At the HSE12s level, a neutral Ag monovacancy in Ag$_{2}$Cu$_{7}$ (#162) (27-atom supercell) shows an electronic density of states near the Fermi level (within about 0.4 eV) of 0.240 states/eV per atom.